Task: estimate the r2SCAN on HSE06 geometries result for a pair made of a niobium substitutional on zirconium and a scandium substitutional on zirconium (Nb_Zr–Sc_Zr) in monoclinic zirconium oxide (charge +1, spin 1/2, about C1 symmetry, nucleus: Zr with 7 O at 2.04 to 2.27 Å, 2.18 Å from the atom with the most spin) (remark: a lower, rearranged state exists; the isotropic part is numerically unsure by about 3 MHz; the isotropic part lacks core polarization; in a test radical the isotropic part was over 25% off the all-electron value).
Answer: isotropic ⁹¹Zr hyperfine coupling a 9.58 MHz

Task: estimate the PBEsol on HSE06 geometries result for a pair made of an oxygen vacancy defect and a hydrogen interstitial (v_O–H_i) in zircon (ZrSiO4) (charge -2, spin 1/2, about C1 symmetry, nucleus: Zr with 1 H at 2.02 Å and 7 O at 2.11 to 2.33 Å, 3.15 Å from the atom with the most spin) (remark: hardly checked against measurements for such a metal; much of the isotropic part may be the PAW potential's error; the isotropic part is numerically unsure by about 3 MHz; the orbital term is left out, and may be large; the isotropic part lacks core polarization).
Answer: isotropic ⁹¹Zr hyperfine coupling a -13.7 MHz

Task: estimate the PBEsol on HSE06 geometries result for a rhodium substitutional on hafnium (Rh_Hf) in hafnium zirconate in Pc (polar orthorhombic phase, Hf and Zr in alternate (001) planes, charge +1, spin 1, about C1 symmetry, nucleus: Zr with 7 O at 2.06 to 2.28 Å, 3.64 Å from the atom with the most spin) (remark: hardly checked against measurements for such a metal; the isotropic part is numerically unsure by about 3 MHz; the isotropic part lacks core polarization).
Answer: isotropic ⁹¹Zr hyperfine coupling a -5.27 MHz